DFT results

crystal  space group  system  method  calculated band gap [eV]
orthorhombic ordered Mg0.5Cd0.5S0.5Te0.5  Pmm2, #25  under biaxial strain of -4.5% in the (001) plane, other dimensions fixed  DFT (LDA)  0.92